Task: estimate the hybrid DFT (HSE06) result for PtS3Si [C2/m, monoclinic] (remark: doubtful: it includes the strain energy of another functional's geometry).
Answer: formation energy per atom -0.7 eV atom⁻¹